Calculated properties

Task: estimate the HSE03 result for LiBaLuTeO6 in F-43m (on the lattice of LiBaPrTeO6).
Answer: calculated band gap 4.00 eV

Task: estimate the GGA-PBE result for As<sub>8</sub>GaIn<sub>7</sub> in Pm, #6 (-2.25% biaxial strain in the (001) plane, other dimensions held).
Answer: calculated band gap 0.00 eV